Computed values

* CuAl2-type CuIn2, +4.5% shear strain between [001] and [100]: HISS density of states within about 0.2 eV of the Fermi level 0.259 states/eV per atom, energy relative to the unstrained cell 4.258 meV/atom, shear stress 1.187 GPa
* Al2NiMo (space group Fm-3m), +2% biaxial strain in the (001) plane: HSE density of states within about 0.2 eV of the Fermi level 0.676 states/eV per atom, mean Fermi velocity 4.947 10⁵ m/s, mean in-plane stress, positive in tension 5.290 GPa